Sc₆TeO₁₂ [R-3, #148] / r2SCAN / ΔE_f: -3.33 eV atom⁻¹